Simulation summary

| Formula | Space group | System | Functional | Remark | Result |
|---|---|---|---|---|---|
| gallium(III) arsenide | F-43m, No. 216 | interstitial hydrogen at the 90° Shockley partial with an gallium core, Burgers vector 1/6⟨112⟩, line along ⟨110⟩, glide plane (111), core structure: glide set, with the double-period reconstruction, one defect per 16.0 Å of line | DFT (r2SCAN) | this method missed its lab check in Si; includes the potential of a charged line, which depends on the cell | defect–dislocation binding energy for q = +1, positive for attraction 1.54 eV |
| O vacancy in amorphous In–Ga–Zn–O with a cation ratio In:Ga:Zn of 3:1:2 | - | 168-atom supercell, sample 5 | HSE06 (relaxed in HSE06) + transition-state theory with r²SCAN prefactors | a learned potential made the glass; not checked against measurements; the highest saddle's energy is only estimated | log₁₀(D / cm² s⁻¹) in charge state +2 at 100 °C -16.5; log₁₀(D / cm² s⁻¹) in charge state +2 at 200 °C -13.1; log₁₀(D / cm² s⁻¹) in charge state +2 at 300 °C -10.9; log₁₀(D / cm² s⁻¹) in charge state +2 at 400 °C -9.5 |
| hydroxylated (-111) surface of monoclinic HfO2 with 2.3 terminal OH/nm² and 2.3 bridging OH/nm² | - | band of the bend of OH bonded to two Hf (the 3rd highest in wavenumber of 3 such; one mode per cell) at the reacting site after the step OH* + EtSH → SEt* + H2O, 1.3 nm² supercell | DFT (PBEsol) | such values missed their lab check in r2SCAN+rVV10; the product may have lower forms | wave number (harmonic) 772 cm⁻¹ |
| SrNb4O6 | P4/mmm | r2SCAN structure | LAK | - | areal ballistic conductance for transport normal to the (001) plane 0.0339 ×10¹⁵ S/m²; areal ballistic conductance for transport normal to the (100) plane 0.345 ×10¹⁵ S/m²; areal ballistic conductance for transport normal to the (110) plane 0.345 ×10¹⁵ S/m²; areal ballistic conductance for transport normal to the (101) plane 0.334 ×10¹⁵ S/m²; areal ballistic conductance for transport normal to the (111) plane 0.340 ×10¹⁵ S/m² |
| tungsten | Im-3m, No. 229 | W-site Ca at the energy barrier top for 1/2[1-11] shear on (110) | PBEsol on r²SCAN geometries | not checked against measurements; the reference site may not be converged | ΔE_seg (site adjacent to the fault plane, nearest position, negative = segregation favored) -0.673 eV |
| electron-induced loss of a singly charged fluorine cation from gas-phase SnF2 leaving neutral SnF and 2 free electrons | - | - | r²SCAN-D4//ωB97X-D3(BJ) | not checked against measurements | thermochemical threshold at 0 K 22.78 eV |
| amorphous Si3N4 with 4.3 NH2 and 4.3 NH per nm² | - | reaction N-H* + EtI → N-C2H5* + HI (EtI = iodoethane), 1.16 nm² cell | r²SCAN+rVV10 | its edge-sharing tetrahedra may be unusually reactive; one patch of a glass that a learned potential made; the slab has a lower form | d_C-N (new bond, product state) 1.46 Å |
| elementary step hfac* + NH3* → H(hfac)* + NH2* over Ir(111) | - | Hhfac: hexafluoroacetylacetone (enol), hfac: hexafluoroacetylacetonate | RPBE//rev-vdW-DF2 | not checked against measurements | reaction energy E_rxn, non-interacting separate adsorbates 0.36 eV |
| 2L α-In2Se3 (AcBbA/BcCaB, tetrahedral sides inward) | - | under 1 GPa of vertical compressive stress, atomic planes lettered upward, capitals mark anions | rev-vdW-DF2 with spin-orbit coupling | not checked against measurements; a layer's own planes slip at some shifts, so it may keep its form only by symmetry | valence band maximum at the Γ point with respect to the top-surface vacuum level -6.452 eV; proportion of the valence-band-edge state localised in layer 1 from the bottom 1 %; proportion of the valence-band-edge state localised in layer 2 from the bottom 99 %; Γ-point CB edge position vs. top vacuum level -6.020 eV; contribution of layer 1 from the bottom to the conduction band minimum 47 %; contribution of layer 2 from the bottom to the conduction band minimum 53 % |
| gaseous MgCl(OEt) | - | name: chloro(ethoxo)magnesium | B2GP-PLYP-D3(BJ)//ωB97X-D3(BJ) | not checked against measurements | vertical ionization energy 9.91 eV; adiabatic IE 9.39 eV; EA (vertical) 0.17 eV; EA_adiab 0.70 eV; VDE (anion) 1.62 eV |
| H-terminated Ge(110) (apart from the reaction site) | - | gain peak (mostly the Ge-H stretch of GeH bonded to three Ge) in the infrared difference spectrum (after less before, reacting groups only, field normal to the surface, 20 cm-1 line width) of the step SiH4(g) → SiH3* + H* (at two bonded surface atoms (bare Ge and bare Ge)), 1.4 nm² supercell | r²SCAN+rVV10 | the product may have lower forms | wave number (harmonic) 2044 cm⁻¹ |
| amorphous TiO2 | - | one He atom, at one cell's bottleneck, in a ring of 6 Ti and 6 O atoms, centred 1.34 Å from the nearest atom of the undisturbed glass, closest contact He to O 2.02 Å | PBE0-D3(BJ) on r²SCAN+rVV10 geometries | not checked against measurements; a learned potential made the glass; bonds of the glass change | activation energy of permeability (peak of the lowest-barrier path across the glass, gas-phase reference) 1.40 eV; diffusion energy barrier ΔE_diff (top of the easiest pathway through the glass, with the lowest-energy site as zero) 1.29 eV |